DFT results

compound	space group	system	functional	result
HfWSi2O8	Imm2, no. 44	(001) biaxial strain, ε = +2%	PET-OMat-S (machine-learned potential)	energy relative to the unstrained cell 9.193 meV/atom; mean in-plane stress, positive in tension 6.798 GPa
Pt2GeSi	Pmc2_1, no. 26	(001) biaxial strain, ε = -1%	SevenNet-0 (machine-learned potential)	energy relative to the unstrained cell 0.994 meV/atom; mean in-plane stress, positive in tension -0.968 GPa
AlGaMgO4	Imma, no. 74	uniaxial strain ε = -1.6% along [100]	GGA-PBEsol	energy relative to the unstrained cell 2.181 meV/atom; uniaxial stress, positive in tension -4.117 GPa
La2SSe2	P-6m2, no. 187	(10-10) biaxial strain, ε = -1%	PET-OMat-S+D3(BJ) (machine-learned potential)	energy relative to the unstrained cell 1.493 meV/atom; mean in-plane stress, positive in tension -0.715 GPa
ZnCoOTe	R3m, no. 160	(0001) biaxial strain, ε = +1%	SevenNet-l3i5 (machine-learned potential)	energy relative to the unstrained cell 1.218 meV/atom; mean in-plane stress, positive in tension 1.157 GPa
SnGeO4	Cmmm	+1.5% uniaxial strain along [100], other dimensions held	rigid-ion Morse (force field)	energy relative to the unstrained cell 3.419 meV/atom; uniaxial stress, positive in tension 6.725 GPa
AlGa3N4	P3m1, no. 156	uniaxial strain ε = -1.6% along [0001]	PET-OMAD-S (machine-learned potential)	energy relative to the unstrained cell 3.069 meV/atom; uniaxial stress, positive in tension -5.414 GPa
Ga2PAs	Cm, no. 8	uniaxial strain ε = +1.5% along [100]	GFN1-xTB (tight binding)	energy relative to the unstrained cell 1.443 meV/atom; uniaxial stress, positive in tension 1.336 GPa
Pt2PdNiGe4	Pm	-3% uniaxial strain along [001]	PET-OMat-S (machine-learned potential)	energy relative to the unstrained cell 4.568 meV/atom; uniaxial stress, positive in tension -3.017 GPa
MoW6	Fmmm, no. 69	uniaxial strain ε = +1.5% along [010]	EAM (force field)	energy relative to the unstrained cell 4.347 meV/atom; uniaxial stress, positive in tension 5.870 GPa
Ni2NbZr	Pm, no. 6	uniaxial strain ε = -3.6% along [010]	PET-OMAD-S (machine-learned potential)	energy relative to the unstrained cell 5.800 meV/atom; uniaxial stress, positive in tension -3.469 GPa
α-CaF2	-	(001) biaxial strain, ε = +1.2%	PET-OMat-S+D3(BJ) (machine-learned potential)	energy relative to the unstrained cell 2.174 meV/atom; mean in-plane stress, positive in tension 2.090 GPa
L12 Au3Pd	Pm-3m, no. 221	uniaxial strain ε = +3% along [001]	EAM (force field)	energy relative to the unstrained cell 2.479 meV/atom; uniaxial stress, positive in tension 1.660 GPa
CuAu-ordered AlGaN2	P-4m2	+1% biaxial strain in the (001) plane	PET-MAD-S 1.6+D3(BJ) (machine-learned potential)	energy relative to the unstrained cell 2.003 meV/atom; mean in-plane stress, positive in tension 2.841 GPa
chalcopyrite CuAlS2	I-42d	+1% uniaxial strain along [100]	SevenNet-l3i5 (machine-learned potential)	energy relative to the unstrained cell 0.315 meV/atom; uniaxial stress, positive in tension 0.544 GPa
rhombohedral NbKO3	R3m, no. 160	(0001) biaxial strain, ε = +2%	CHGNet 0.3.0 (machine-learned potential)	energy relative to the unstrained cell 6.301 meV/atom; mean in-plane stress, positive in tension 3.538 GPa